Computed values

- amorphous InGaZnO4 with a low mass density of 4.75 g cm⁻³, Ga atom (bonded to 5 O; to 4 O without the defect; 2.10 Å from the defect) at an O vacancy (charge +2; the missing O was bonded to 1 In, 1 Ga and 1 Zn; nearest metals Ga at 2.1 Å, In at 2.5 Å, Zn at 2.5 Å, In at 3.3 Å and Ga at 3.4 Å): r2SCAN (remark: not checked against measurements; a learned potential made the glass; without the cell's charged background, about 0.2 eV higher per unit of positive charge; with the core hole its sign may differ) Ga 1s binding energy shift in the initial-state approximation, relative to the Ga mean in the pristine film 0.23 eV, initial-state chemical shift of the Ga 1s XPS binding energy from the same atom's defect-free value 0.47 eV